Crystal & Symmetry & System & Theory & Remark & Result & expt. \\
\hline
CoNiSi & F-43m & (110) surface, 7.6 Å film & DFT (PBEsol) & - & density of states within about 0.2 eV of the Fermi energy 1.131 states/eV per atom; spin polarization ratio near the Fermi energy -37.48 %; maximum local spin moment 0.874 μ_B & - \\
W & Im-3m & (110) surface, 9.0 Å film & WC & - & density of states within about 0.2 eV of the Fermi energy 0.765 states/eV per atom & - \\
AsGa$_{3}$PSb & P3m1 & - & DFT (PBEsol) & - & density of states within about 0.2 eV of the Fermi energy 0.032 states/eV per atom; Voigt–Reuss–Hill shear modulus 38.73 GPa; Young's modulus E in the Hill approximation 97.04 GPa; C$_{11}$ 121.0 GPa; C$_{12}$ 40.20 GPa; C$_{13}$ 32.17 GPa & - \\
hafnium silicon telluride (HfSiTe) & P4/nmm & (100) surface plane, 9.1 Å thick film & DFT (PBE) & - & density of states within about 0.2 eV of the Fermi energy 0.560 states/eV per atom & - \\
titanium disilicide (TiSi$_{2}$) & - & (001)-oriented film, about 9 Å thick, with hafnium in place of the outermost titanium & DFT (PBEsol) & - & density of states within about 0.2 eV of the Fermi energy 0.606 states/eV per atom & - \\
NiFe & Pmma & - & DFT (r2SCAN) & - & density of states within about 0.2 eV of the Fermi energy 0.539 states/eV per atom; Fermi velocity averaged over the Fermi surface 4.733 10⁵ m/s; spin polarization ratio near the Fermi energy -51.31 %; maximum local spin moment 3.031 μ_B & Fe0.5Ni0.5 (alloy, Fm-3m): ordered moment 2.6 μB (for Fe, neutron diffraction and magnetometry) \\
C14 Laves phase BaMg$_{2}$ & - & (10$\bar{1}$0) surface plane, 11.4 Å thick film & DFT (PBEsol) & - & density of states within about 0.2 eV of the Fermi energy 0.974 states/eV per atom & - \\
B20 RhGe & P213 & (001) surface, 4.8 Å film & DFT (PBE) & doubtful & density of states within about 0.2 eV of the Fermi energy 0.323 states/eV per atom & - \\
PdNi & P-6m2 & - & DFT (r2SCAN) & - & density of states within about 0.2 eV of the Fermi energy 1.434 states/eV per atom; Fermi velocity averaged over the Fermi surface 2.394 10⁵ m/s; spin polarization ratio near the Fermi energy -81.85 %; maximum local spin moment 0.932 μ_B & - \\
hcp rhodium metal & P6$_{3}$/mmc & - & revPBE & - & density of states within about 0.2 eV of the Fermi energy 1.820 states/eV per atom & - \\
GeHf$_{2}$ & - & (101)-oriented film, about 8 Å thick, with zinc in place of the outermost hafnium & DFT (PBEsol) & - & density of states within about 0.2 eV of the Fermi energy 0.487 states/eV per atom & - \\
CGeSi$_{2}$ & R3m & - & PBE+rVV10L & - & density of states within about 0.2 eV of the Fermi energy 0.240 states/eV per atom; Fermi velocity averaged over the Fermi surface 8.236 10⁵ m/s & - \\
CuAl2-type NiTa$_{2}$ & I4/mcm & (101) surface plane, 9.4 Å thick film & DFT (PBE) & - & density of states within about 0.2 eV of the Fermi energy 1.043 states/eV per atom & - \\
BiIn$_{2}$Te$_{3}$ & - & (10$\bar{1}$0)-oriented film, t$_{film}$ ≈ 8 Å, surface ∥ parent {211}_cubic & MS2 & doubtful & density of states within about 0.2 eV of the Fermi energy 0.450 states/eV per atom & - \\
ε-dititanium nitride & P4$_{2}$/mnm & - & DFT (LDA) & - & density of states within about 0.2 eV of the Fermi energy 0.499 states/eV per atom & - \\
α-ZrSi & Pnma & (100) surface, 13.9 Å film & DFT (PBE) & - & density of states within about 0.2 eV of the Fermi energy 0.527 states/eV per atom & - \\
dihafnium sulfide (Hf$_{2}$S) & P6$_{3}$/mmc & (10$\bar{1}$0) surface plane, 11.7 Å thick film & DFT (PBE) & - & density of states within about 0.2 eV of the Fermi energy 0.741 states/eV per atom & - \\
Ba$_{2}$O$_{3}$Pd & Immm & (010) surface plane, 6.2 Å thick film & DFT (PBE) & - & density of states within about 0.2 eV of the Fermi energy 0.631 states/eV per atom & - \\
AlAu$_{2}$Mg & P6$_{3}$/mmc & (10$\bar{1}$0) surface plane, 3.8 Å thick film & r2SCAN+D3(BJ)-ATM & - & density of states within about 0.2 eV of the Fermi energy 0.372 states/eV per atom & - \\
AsB$_{4}$N$_{2}$P & R3m & - & DFT (PBE) & - & density of states within about 0.2 eV of the Fermi energy 0.059 states/eV per atom & - \\
NiAs2 & Fm-3m & (111) surface, 16.7 Å film & DFT (PBEsol) & - & density of states within about 0.2 eV of the Fermi energy 0.406 states/eV per atom & - \\
MoN$_{2}$Nb & P$\bar{6}$m2 & (11$\bar{2}$0) surface plane, 8.9 Å thick film & DFT (LDA) & - & density of states within about 0.2 eV of the Fermi energy 0.439 states/eV per atom & - \\
ISbTe$_{2}$ & Pmma & (001) surface plane, 17.0 Å thick film & DFT (r2SCAN) & - & density of states within about 0.2 eV of the Fermi energy 0.203 states/eV per atom & - \\
PdTiZn$_{2}$ & P4/mmm & (110) surface plane, 8.5 Å thick film & DFT (PBE) & - & density of states within about 0.2 eV of the Fermi energy 0.883 states/eV per atom & - \\